First-principles data

Task: estimate the PBEsol+DMFT result for HfRuGa$_{5}$ [P4/mmm, No. 123].
Answer: maximum long-time d-shell magnetic moment in the paramagnetic phase 0.060 μB, maximum short-time (τ = 0) d-shell moment 1.403 μB and quasiparticle mass renormalisation 1.040